Formula; Space group; Case; Theory; Remark; ZPL (e⁻ capture at q = -1) [eV]
ordered Cd0.5Zn0.5Te; Cm; point defect V_Cd, 2a position with (x, y, z) = (0.24, 0, 0.91); r2SCAN+rVV10 with HSE06 band edges; further charges may be stable; 1.11